| formula | space group | system | functional | remark | result |
|---|---|---|---|---|---|
| clean (110) surface of tungsten | - | Cl atom (bonded to Ta) of intact adsorbed TaCl5, 0.88 nm⁻² coverage | r²SCAN on r²SCAN+rVV10 geometries | partly dissociated, with a bond stretched by over 18%; at best metastable, as a reacted form is lower | Bader charge on Cl in the ground state -0.57 e |
| clean Si(111)-(2×2) adatom–rest-atom surface | - | Cl atom (bonded to Si of the surface) of reacted MoO2Cl2 (split into ClMoO2 (on Si) and Cl (on Si)), 0.65 nm⁻² coverage | r²SCAN on r²SCAN+rVV10 geometries | the real surface's full reconstruction is left out; other products may be lower; less sure, as electrons probably drifted into a level that the hole pulls down | Bader charge of Cl with the core hole (hole charge included) -0.04 e; adsorbate's uptake of Bader electrons in response to core ionisation (overstates the charge transfer) 0.25 |
| bare Mo(110) | - | Cl atom (bonded to W) of intact adsorbed WCl5, coverage 0.89 per nm² | r²SCAN on r²SCAN+rVV10 geometries | at best metastable, as a reacted form is lower; a charge-transfer final state, so the main line may lie higher | Bader charge of Cl with the core hole (hole charge included) 0.01 e; adsorbate's uptake of Bader electrons in response to core ionisation (overstates the charge transfer) 0.86 |
| clean (110) surface of copper | - | Cl atom (in Cl4Mo; bonded to Mo, and to 2 Cu of the surface; one of 2 alike) of the adsorbed product of the step MoCl5 → MoCl4* + Cl*, 0.93 nm⁻² coverage | r²SCAN on r²SCAN+rVV10 geometries | the product may have lower forms | Bader charge on Cl in the ground state -0.55 e; Bader charge of Cl with the core hole (hole charge included) -0.03 e; adsorbate's uptake of Bader electrons in response to core ionisation (overstates the charge transfer) 0.66 |
| Al1 N2 Ti1 | I41/amd, No. 141 | Cl_i migration, at rest Cl takes a site of N and pushes that atom out, at the highest saddle for diffusion in three dimensions, Cl next to 2 Al and 2 Ti and 4 N, host N displaced off the lattice sites | r2SCAN meta-GGA | - | QTAIM atomic charge q(Cl) -0.84 e; Bader atomic volume of chlorine 13.5 Å³ |